First-principles data

At the r²SCAN+rVV10 level, gaseous GaF(OCH3)2 shows a dimerisation energy per dimer, negative if bound of -2.35 eV.
At the PBE0-D3(BJ) level, the gas-phase reaction Ir(hfac)(cod) → Ir(cod) + hfac (cod: 1,5-cyclooctadiene, hfac: hexafluoroacetylacetonato) shows an Ir-O bond length to the leaving ligand in the reactant of 2.050 angstrom, a sum of Wiberg-Mayer bond orders to the leaving ligand of 0.70, a q_Bader(leaving ligand) in the reactant of -0.69 e and a D_e to unrelaxed fragments of 583 kJ mol⁻¹.
According to ωB97M-V//PBE0-D3(BJ), the gas-phase reaction [BCl2(SH)]2 → 2 BCl2(SH) (remark: not checked against measurements) has a dissociation enthalpy at 298 K of -1.0 kJ mol⁻¹, a Gibbs energy change on reaction at 298 K and 1 bar of -61 kJ mol⁻¹, a Gibbs energy change on reaction at 500 K and 1 bar of -103 kJ mol⁻¹ and a Gibbs energy change on reaction at 700 K and 1 bar of -144 kJ mol⁻¹.
At the PBEsol + Landauer transport level, the Σ13 (320)[001] symmetric tilt grain boundary in bcc Nb (remark: the same calculation in r2SCAN missed its lab check) shows a RA of 0.488 fΩ m², a mean probability of electron backscattering at the interface of 48.1 % and a Landauer conductance divided by cross-sectional area of 0.9864 ×10¹⁵ S/m².